{"compound": "Rb2AgBrCl6", "space_group": "I4/mmm", "method": "r2SCAN+rVV10", "V_zz(Br) [×10²¹ V/m²]": -97.4, "electric field gradient asymmetry η at the bromine nucleus": 0.00, "abs(C_Q) for Br [MHz]": 727, "highest nuclear quadrupole resonance frequency of bromine [MHz]": 364}
{"compound": "YPdP", "space_group": "Pnma", "method": "DFT-r2SCAN", "V_zz(Y) [×10²¹ V/m²]": 1.95, "electric field gradient asymmetry η at the yttrium nucleus": 0.39, "V_zz(P) [×10²¹ V/m²]": 5.06, "electric field gradient asymmetry η at the phosphorus nucleus": 0.39}
{"compound": "triclinic F12MnSb2", "space_group": "P-1, #2", "method": "r2SCAN+U+rVV10", "V_zz(Mn) [×10²¹ V/m²]": -1.08, "electric field gradient asymmetry η at the manganese nucleus": 0.38, "abs(C_Q) for Mn [MHz]": 8.60, "highest nuclear quadrupole resonance frequency of manganese [MHz]": 2.51, "V_zz(Sb) [×10²¹ V/m²]": 4.77, "electric field gradient asymmetry η at the antimony nucleus": 0.22}
{"compound": "BaZnF4", "space_group": "I4/mcm", "method": "DFT-r2SCAN", "V_zz(Ba) [×10²¹ V/m²]": 2.22, "electric field gradient asymmetry η at the barium nucleus": 0.00, "abs(C_Q) for Ba [MHz]": 12.7, "highest nuclear quadrupole resonance frequency of barium [MHz]": 6.35, "V_zz(Zn) [×10²¹ V/m²]": 16.9, "electric field gradient asymmetry η at the zinc nucleus": 0.05}
{"compound": "tetragonal Br5Cs3I2Sn2", "space_group": "I4/mmm, #139", "method": "r2SCAN+rVV10", "V_zz(Sn) [×10²¹ V/m²]": -1.87, "electric field gradient asymmetry η at the tin nucleus": 0.00, "V_zz(I) [×10²¹ V/m²]": 19.3, "electric field gradient asymmetry η at the iodine nucleus": 0.00, "abs(C_Q) for I [MHz]": 321, "highest nuclear quadrupole resonance frequency of iodine [MHz]": 96.3}
{"compound": "KBC4N4", "space_group": "I41/a", "method": "DFT-r2SCAN", "V_zz(K) [×10²¹ V/m²]": -0.79, "electric field gradient asymmetry η at the potassium nucleus": 0.00, "abs(C_Q) for K [MHz]": 1.16, "highest nuclear quadrupole resonance frequency of potassium [MHz]": 0.578, "V_zz(B) [×10²¹ V/m²]": 0.021, "electric field gradient asymmetry η at the boron nucleus": 0.00}
{"compound": "CoCr3(PO4)6", "space_group": "P1", "method": "r2SCAN+U", "V_zz(Co) [×10²¹ V/m²]": 18.3, "electric field gradient asymmetry η at the cobalt nucleus": 0.06, "abs(C_Q) for Co [MHz]": 186, "highest nuclear quadrupole resonance frequency of cobalt [MHz]": 39.9}
{"compound": "Cs3ErSc2Te6", "space_group": "C2/m", "method": "r2SCAN+rVV10", "V_zz(Sc) [×10²¹ V/m²]": 0.073, "electric field gradient asymmetry η at the scandium nucleus": 0.73, "abs(C_Q) for Sc [MHz]": 0.386, "highest nuclear quadrupole resonance frequency of scandium [MHz]": 0.078}
{"compound": "orthorhombic Ba2HfS4 (barium hafnium sulfide)", "space_group": "Pnma, #62", "method": "r2SCAN+rVV10", "V_zz(Hf) [×10²¹ V/m²]": -11.8, "electric field gradient asymmetry η at the hafnium nucleus": 0.04, "abs(C_Q) for Hf [MHz]": 958, "highest nuclear quadrupole resonance frequency of hafnium [MHz]": 205}
{"compound": "monoclinic GaZrBr5 (gallium zirconium bromide)", "space_group": "C2/c, #15", "method": "r2SCAN+rVV10", "V_zz(Ga) [×10²¹ V/m²]": -1.26, "electric field gradient asymmetry η at the gallium nucleus": 0.34, "abs(C_Q) for Ga [MHz]": 5.21, "highest nuclear quadrupole resonance frequency of gallium [MHz]": 2.66, "V_zz(Zr) [×10²¹ V/m²]": 11.2, "electric field gradient asymmetry η at the zirconium nucleus": 0.16}
{"compound": "monoclinic WNi4Pt3 intermetallic", "space_group": "C2/m, #12", "method": "DFT-r2SCAN", "V_zz(W) [×10²¹ V/m²]": 15.2, "electric field gradient asymmetry η at the tungsten nucleus": 0.10}
{"compound": "LaIn", "space_group": "Pmma", "method": "DFT-r2SCAN", "V_zz(La) [×10²¹ V/m²]": -9.51, "electric field gradient asymmetry η at the lanthanum nucleus": 0.14, "abs(C_Q) for La [MHz]": 47.4, "highest nuclear quadrupole resonance frequency of lanthanum [MHz]": 10.1, "V_zz(In) [×10²¹ V/m²]": -6.95, "electric field gradient asymmetry η at the indium nucleus": 0.14}
{"compound": "monoclinic BiRbS4Si", "space_group": "P21/c, #14", "method": "r2SCAN+rVV10", "V_zz(Rb) [×10²¹ V/m²]": 2.37, "electric field gradient asymmetry η at the rubidium nucleus": 0.21, "abs(C_Q) for Rb [MHz]": 7.65, "highest nuclear quadrupole resonance frequency of rubidium [MHz]": 3.85, "V_zz(Bi) [×10²¹ V/m²]": 12.5, "electric field gradient asymmetry η at the bismuth nucleus": 0.23}
{"compound": "monoclinic ORb2S2Zn2", "space_group": "C2/m, #12", "method": "DFT-r2SCAN", "V_zz(Rb) [×10²¹ V/m²]": -2.30, "electric field gradient asymmetry η at the rubidium nucleus": 0.94, "abs(C_Q) for Rb [MHz]": 7.42, "highest nuclear quadrupole resonance frequency of rubidium [MHz]": 4.22, "V_zz(Zn) [×10²¹ V/m²]": -5.89, "electric field gradient asymmetry η at the zinc nucleus": 0.62}
{"compound": "rhombohedral N3SY4", "space_group": "R-3m, #166", "method": "DFT-r2SCAN", "V_zz(S) [×10²¹ V/m²]": 2.35, "electric field gradient asymmetry η at the sulfur nucleus": 0.00, "abs(C_Q) for S [MHz]": 3.94, "highest nuclear quadrupole resonance frequency of sulfur [MHz]": 1.97}
{"compound": "rhombohedral Cs2PbZr3O8 (cesium lead zirconium oxide)", "space_group": "R3m, #160", "method": "DFT-r2SCAN", "V_zz(Pb) [×10²¹ V/m²]": -20.0, "electric field gradient asymmetry η at the lead nucleus": 0.00, "V_zz(Zr) [×10²¹ V/m²]": 11.4, "electric field gradient asymmetry η at the zirconium nucleus": 0.39, "abs(C_Q) for Zr [MHz]": 48.4, "highest nuclear quadrupole resonance frequency of zirconium [MHz]": 14.1}